{"formula": "a-InGaZnO4 cooled at a rate of 3 × 10¹² K/s", "case": "O atom (neighbours Ga at 1.83 Å (which has 4 O), Ga at 1.85 Å (4 O), Zn at 1.97 Å (4 O)), quenched sample no. 3, free of defects", "xc": "DFT-r2SCAN", "remark": "not checked against measurements; a learned potential made the glass", "O 1s binding energy shift in the initial-state approximation, relative to the O mean in the pristine film [eV]": 0.40}
{"formula": "amorphous InGaZnO_x (In/Ga/Zn molar ratio 5/1/3)", "case": "O atom (bonded to 3 In and 1 Zn; 2.97 Å from the defect) at interstitial H (charge +1; as a hydroxyl; nearest metals Zn at 2.4 Å, In at 2.6 Å, Ga at 2.6 Å, In at 2.8 Å and In at 3.1 Å)", "xc": "DFT-r2SCAN", "remark": "not checked against measurements; a learned potential made the glass; without the cell's charged background, about 0.2 eV higher per unit of positive charge; with the core hole its sign may differ", "O 1s binding energy shift in the initial-state approximation, relative to the O mean in the pristine film [eV]": 0.09, "initial-state ΔBE(O 1s) vs. the same atom without the defect [eV]": 0.18}
{"formula": "amorphous In-Ga-Zn oxide (In:Ga:Zn = 1:4:1)", "case": "O atom (bonded to 1 In, 2 Ga and 1 Zn; 2.69 Å from the defect) at interstitial H (charge -1; as H on metal; nearest metals Ga at 1.6 Å, Ga at 2.5 Å, In at 2.7 Å, Ga at 2.9 Å and Ga at 3.4 Å)", "xc": "DFT-r2SCAN", "remark": "not checked against measurements; a learned potential made the glass; usually not the lowest form at this charge; without the cell's charged background, about 0.2 eV higher per unit of positive charge; with the core hole its sign may differ", "O 1s binding energy shift in the initial-state approximation, relative to the O mean in the pristine film [eV]": 0.33, "initial-state ΔBE(O 1s) vs. the same atom without the defect [eV]": 0.05}
{"formula": "amorphous InGaZnO_x (In/Ga/Zn molar ratio 4/1/1)", "case": "O atom (bonded to 3 In and 1 Zn; 3.86 Å from the defect) at interstitial H (charge -1; as H on metal; nearest metals In at 1.8 Å, In at 2.1 Å, Zn at 2.2 Å, Zn at 2.8 Å and Ga at 3.0 Å)", "xc": "DFT-r2SCAN", "remark": "not checked against measurements; a learned potential made the glass; the structure isn't a minimum in HSE06; usually not the lowest form at this charge; without the cell's charged background, about 0.2 eV higher per unit of positive charge; with the core hole its sign may differ", "O 1s binding energy shift in the initial-state approximation, relative to the O mean in the pristine film [eV]": 0.12, "initial-state ΔBE(O 1s) vs. the same atom without the defect [eV]": 0.02}